r²SCAN run on MoSi2-type Hf2Cu in I4/mmm finished: bulk modulus B0 = 126 GPa
PBEsol run on Zr8N7 in C2/m finished: bulk modulus B0 = 242 GPa